First-principles data

With LDA, we obtain for Ti2SiAsTe2 (P-4m2) a density of states within about 0.2 eV of the Fermi level of 0.383 states/eV per atom, a shear modulus (Hill average) of 38.27 GPa, a Young's modulus (Hill average) of 94.07 GPa, an elastic constant C11 of 184.8 GPa, an elastic constant C12 of 56.86 GPa and an elastic constant C13 of 27.93 GPa.
Calculations on a (100) slab of Ba2SrFeO6 (I4/m) (11.8 Å thin film) with PBEsol yield a density of states within about 0.2 eV of the Fermi level of 0.491 states/eV per atom, a spin polarisation near the Fermi level of -90.00 % and a largest spin moment on one atom of 2.225 μB.